Computed values

PBE0-D3(BJ)//ωB97X-D3(BJ) run on gas-phase dissociative ionization e⁻ + In(OiPr)3 → In(OiPr)2⁺ + OiPr + 2 e⁻ (remark: not checked against measurements) finished: reaction threshold energy from thermochemistry at 0 K = 9.75 eV